DFT results

Cr2HfZrN4 [Cmmm] (-4.5% biaxial strain in the (001) plane, other dimensions held) was studied in WC, where its density of states within about 0.2 eV of the Fermi level equals 0.314 states/eV per atom, its spin polarisation near the Fermi level equals -2.37 % and its largest spin moment on one atom equals 2.368 μB.